First-principles data

## NaAg3ZrTe4 (sodium silver zirconium telluride) in P-43m, no. 215
LDA results
average electronic part of the relative permittivity: 6.764
long-wavelength index of refraction (isotropic average): 2.601
double refraction (n_e − n_o): 0.000

## Cd6SeTe5 in R3
r²SCAN results
remark: doubtful
average electronic part of the relative permittivity: 7.219
long-wavelength index of refraction (isotropic average): 2.687